DFT results

r²SCAN+rVV10//rev-vdW-DF2 gives the reaction Al(CH3)* → Al* + CH3* on Al-terminated Ni2Al3(10-11) (remark: this method puts whole depositions too far uphill) a reaction energy (each species adsorbed separately) of -0.18 eV.
rev-vdW-DF2 on r²SCAN+rVV10 geometries gives the reaction Nb-O + H2 → Nb-H + H-O of one molecule with one Nb-O bond in amorphous Nb2O5 (at one 2 Å bond picked as typical, with the attacked Nb bonded to 6 O, and the leaving O to 2 Nb at an angle of 163° to the bond) (remark: the same calculation in r2SCAN+rVV10 missed its lab check on reaction energies; a learned potential made the glass; other bonds change too; the search is unsure in glasses with a metal; reducing the cations instead may be far more favourable; the attacked bond doesn't fully break) a reaction energy (from the free gas and the empty glass, negative if favourable) of 1.19 eV.
rev-vdW-DF2 gives the AlBrI* → AlI* + Br* step on Al-terminated D0₂₃-ZrAl3(110) (remark: this method puts whole depositions too far uphill) a reaction energy (each species adsorbed separately) of 0.10 eV.
HSE06-D3(BJ)//r²SCAN+rVV10 predicts that the ligand transfer F* + Si(CH3)3(OCH3) → OCH3* + SiF(CH3)3, which hands OCH3 to a top Li atom (originally bonded to 5 F) on LiF(100) (in-plane supercell area: 1.18 nm2) (remark: not checked against measurements; a surface atom is also pulled from its site; the product has a lower form) has a reaction energy (from the separated reactants to the separated products) of 2.45 eV and a desorption energy of the gaseous product of 1.24 eV.
r²SCAN+rVV10 predicts that the reaction GeH3* → GeH2* + H* (decomposition of an adsorbed fragment; the group's H moves to a surface Ge atom that is three or more bonds from its site) at the two atoms of one dimer (Ge-GeH3 and Sn-H) on Ge(001) 2×1 surface without co-adsorbates (2.56 nm² simulation cell) (remark: not checked against measurements) has a reaction energy of 0.54 eV and a reaction energy (to the product, at the best site found) of -0.38 eV.
rev-vdW-DF2 gives the Cu(C2H5)* → Cu(C2H4)* + H* step on a θ-CuAl2(101) slab with mixed Al/Cu termination (remark: this method puts whole depositions too far uphill) a reaction energy (each species adsorbed separately) of 0.33 eV.
rev-vdW-DF2 predicts that the reaction Ti(CH3C(CH3)O)* → Ti* + CH3C(CH3)O* on Si/Ti-terminated C54-TiSi2(131) (axes a < b < c) (remark: this method puts whole depositions too far uphill) has a reaction energy (each species adsorbed separately) of 0.66 eV.
r²SCAN+rVV10 predicts that the etch step (*Si)2(*SiF)SiF + Cl2(g) → (*Si)2SiClF + *SiClF (Cl2 breaking the Si-Si dimer bond) on (2×1) Si(100) with one fluorine atom chemisorbed on each atom of the surface dimers (lateral cell size: 1.18 nm²) (remark: not checked against measurements; the molecule's second half may instead land elsewhere or escape) has a reaction energy (from the separated reactants to the product) of -3.81 eV.
rev-vdW-DF2//r²SCAN+rVV10 predicts that the reaction SiH2CH3* → SiH(CH3)* + H* (decomposition of an adsorbed fragment; the group's H moves to a surface Ge atom that is bonded to its site, and its Si atom bonds to a surface Ge atom that is bonded to its site) at neighbouring atoms of two dimers in one row (Ge-SiH2CH3 and Ge-H) on Ge(001) 2×1 surface without co-adsorbates (2.56 nm² simulation cell) (remark: not checked against measurements; the reference surface relaxed to a lower form) has a reaction energy (to the product, at the best site found) of 0.33 eV.
optB88-vdW//rev-vdW-DF2 predicts that the conversion of adsorbed N2O to adsorbed N2 plus adsorbed oxygen on Ru(0001) covered beforehand by 1.3 DMBD per nm² (1.59 nm² cell, dmbd: 2,3-dimethylbutadiene) (remark: not checked against measurements) has a reaction energy (each species adsorbed separately) of -2.97 eV.
RPBE//rev-vdW-DF2 gives the dissociation of adsorbed CH3OH into adsorbed CH3O and H on F-precovered Ir(211) (12.8 F atoms per nm²) (periodic surface cell of 1.09 square nanometres) (remark: not checked against measurements; the layer rearranges into a higher form than its reference, and a lower one may exist) a reaction energy (each species adsorbed separately) of 1.70 eV.
r²SCAN+rVV10//rev-vdW-DF2 gives cleavage of hydrogen from surface-bound CH2NH2, with CH2NH and H both staying adsorbed, on Mo5Si3(110) terminated by silicon (remark: not checked against measurements) a reaction energy (each species adsorbed separately) of -0.76 eV.
RPBE//r²SCAN+rVV10 predicts that the reaction O-H* + Sn(NEtMe)4 → O-Sn(NEtMe)3* + HNEtMe (first ligand exchange) on hydroxylated rutile SnO2(110), with 4.7 terminal OH and 4.7 bridging OH per nm² (1.29 nm² cell) (remark: not checked against measurements; sensitive to the slab's thickness) has a reaction energy (from the separated reactants to the separated products, at the best site found) of 0.17 eV.
r²SCAN on r²SCAN+rVV10 geometries predicts that the reaction Si-O + NH3 → Si-NH2 + H-O of one molecule with one Si-O bond in CaMgSi2O6 (amorphous) (3 typical bonds, averaged) (remark: the same calculation in r2SCAN+rVV10 missed its lab check on reaction energies; a learned potential made the glass; the search is unsure in glasses with a metal; at some sites it includes a lasting rearrangement of the glass) has a reaction energy (from the free gas and the empty glass, negative if favourable) of 1.36 eV.
r²SCAN+rVV10 gives the etch step *PdCl + *Cl → PdCl2(g) (the Pd is an adatom, and takes Cl from the terrace) on Pd(111) with 3.8 Cl per nm² on its terrace (1.05 nm² cell) (remark: not checked against measurements; r2SCAN+rVV10's magnetism here may be an artefact; the open-shell product is less sure) a reaction energy (to the separated products) of 3.52 eV, a desorption energy of the gaseous product of 3.98 eV and a desorption energy of the gaseous product (from its lowest adsorbed form found) of 4.21 eV.
r²SCAN+rVV10//rev-vdW-DF2 predicts that cyclo[CCH(O)CH2CH2CHCHCH2CH2]* + * → cyclo[CCH(O)CH2CH2CCHCH2CH2]* + H* over Rh(100) (remark: not checked against measurements) has a reaction energy (each species adsorbed separately) of -0.35 eV.
r²SCAN+rVV10 predicts that the reaction OH* + N2H4 → NHNH2* + H2O (surface group's replacement) on hydroxylated wurtzite ZnO(0001), OH_br density = 5.6 nm⁻² (br = bridging) (1.08 nm² simulation cell) (remark: not checked against measurements; the polar slab has an unscreened field) has a reaction energy (from the separated reactants to the separated products, at the best site found) of -0.34 eV.
HSE06-D3(BJ)//r²SCAN+rVV10 gives the ligand transfer F* + SiCl4 → Cl* + SiFCl3, which hands Cl to a top Ga atom (originally bonded to 5 F; already with 1 Cl in place of as many F) on GaF3(01-12) slab at its fivefold-coordinated site (in-plane supercell area: 2.01 nm2) (remark: not checked against measurements; other bonds change too) a reaction energy (from the separated reactants to the adsorbed products, before desorption) of -1.10 eV.
r²SCAN+rVV10 gives the reaction C2H5* + H* → C2H6(g) (recombinative desorption) at two top atoms that face each other across a trough (Al-C2H5 and N-H) on (10-10) face of AlN, otherwise bare (computational cell spanning 1.23 nm^2) (remark: not checked against measurements; the initial surface has a lower form) a reaction energy (to the separated products) of 1.10 eV.
optB88-vdW//rev-vdW-DF2 gives the reaction Si2H6* → 2 SiH3* on Ru/Si-terminated CsCl-type RuSi(110) precovered with 3.1 PF3 per nm² (0.97 nm² cell) (remark: not checked against measurements; an adsorbate has partly split; it may split as it lands) a reaction energy (each species adsorbed separately) of -0.33 eV.
rev-vdW-DF2 gives decomposition of adsorbed Ru(CO)3 to adsorbed Ru(CO)2 and adsorbed CO on Al/Ru-terminated RuAl(110) (remark: this method puts whole depositions too far uphill) a reaction energy (each species adsorbed separately) of -0.23 eV.
ωB97M-V//r²SCAN+rVV10 predicts that the reaction CH3* + H* → CH4(g) (recombinative desorption) at two bonded surface atoms (Ga-CH3 and P-H) on GaAs (110) surface, otherwise clean (1.35 nm² simulation cell) (remark: not checked against measurements) has a reaction energy (to the separated products) of 0.24 eV, a reaction energy (to the adsorbed products, before desorption) of 0.02 eV and a desorption energy of the gaseous product of 0.22 eV.
rev-vdW-DF2 gives the Si2H6* → SiH3SiH2* + H* step on Si-terminated TaSi2(10-12) at a CH3 precoverage of 7.9 nm⁻² (periodic surface cell of 1.53 square nanometres) (remark: not checked against measurements; the surface itself rearranges; an adsorbed state may be short-lived; it may split as it lands; the layer rearranges into a higher form than its reference, and a lower one may exist; the layer has a lower arrangement that the search missed) a reaction energy (each species adsorbed separately) of -1.31 eV.
RPBE//rev-vdW-DF2 predicts that the dissociation of adsorbed CH3OH into adsorbed CH3O and H on Cl-precovered Mo(110) (5.3 Cl atoms per nm²) (periodic surface cell of 1.12 square nanometres) (remark: not checked against measurements) has a reaction energy (each species adsorbed separately) of -0.88 eV.
optB88-vdW//rev-vdW-DF2 predicts that the bond scission of adsorbed CH3CH2CH2 that gives CH3CHCH2* and H* on platinum (111) (remark: not checked against measurements) has a reaction energy (each species adsorbed separately) of -0.26 eV.
rev-vdW-DF2 gives the reaction Ti(N(CH3)2)2Cl2* + SiI3* → Ti(N(CH3)2)2Cl* + SiClI3* on Si/Ti-terminated Ti5Si3(0001) (remark: this method puts whole depositions too far uphill; the program warned about an electronic state; an adsorbed state has a lower form, perhaps behind a barrier; a pose with a barely broken bond is lower) a reaction energy (each species adsorbed separately) of 2.12 eV.
RPBE//rev-vdW-DF2 gives the reaction SiH3CH3* → CH3* + SiH3* on Si-terminated CoSi2(111) precovered with 5.4 CH3 per nm² (periodic surface cell of 1.12 square nanometres) (remark: not checked against measurements; the surface itself rearranges; the layer rearranges into a lower form than its reference) a reaction energy (each species adsorbed separately) of -0.47 eV.
HSE06-D3(BJ)//r²SCAN+rVV10 gives the ligand transfer F* + AlCl(CH3)2 → Cl* + AlF(CH3)2, which hands Cl to a top Ga atom (originally bonded to 3 F and 2 O) on F-terminated β-Ga2O3(010) (11.6 F/nm²) (in-plane supercell area: 1.37 nm2) (remark: not checked against measurements; the ligand ends on another atom; the surface is metastable, as it has a lower form) a reaction energy (from the most strongly bound state found to the separated products) of 2.48 eV.
rev-vdW-DF2 gives *Hf(NH3)Cl → *Hf(NH2)Cl + *H on the Hf/N-terminated HfN(100) facet (remark: this method puts whole depositions too far uphill) a reaction energy (each species adsorbed separately) of -1.83 eV.
rev-vdW-DF2//r²SCAN+rVV10 predicts that the reaction SiH2(g) → SiH2* (addition to dangling bonds; one Si atom bonds to the bare site) at a bare C atom on otherwise hydrogen-terminated diamond(110) (C-H at a neighbouring site, 1.07 nm² periodic surface cell) (remark: not checked against measurements; a structure isn't fully relaxed) has a reaction energy (from the separated reactants to the product) of -2.23 eV.
PBE0-D3(BJ) on r²SCAN+rVV10 geometries gives the reaction Ge-Ge + H2O → Ge-OH + H-Ge of one molecule with one Ge-Ge bond in amorphous GeSe (at one 2.65 Å bond picked for a low transition state, with the attacked Ge bonded to 2 Se and 2 Ge, and the leaving Ge to 2 Se and 2 Ge at angles of 99°, 108° and 140° to the bond) (remark: the same calculation in r2SCAN+rVV10 missed its lab check on reaction energies; a learned potential made the glass) a reaction energy (from the free gas and the empty glass, negative if favourable) of 0.75 eV.
r²SCAN+rVV10 predicts that the reaction AlMe2Cl → AlMeCl* + Me* (dissociative adsorption) on bare monoclinic HfO2(-111) (1.31 nm² cell) (remark: not checked against measurements; other bonds change too) has a reaction energy (from the separated reactants to the product) of -2.36 eV.